Simulation summary

Ge(111):H (one H per top Ge atom) after 7.2 nm⁻² of the H is displaced by Cl (1.25 nm² surface cell) was studied in HSE06//r2SCAN+rVV10 (remark: r2SCAN+rVV10 missed its lab check on level shifts), where its highest occupied level of the slab's upper half (relative to vacuum) equals -6.39 eV and its lowest unoccupied level of the slab's upper half (relative to vacuum) equals -5.30 eV.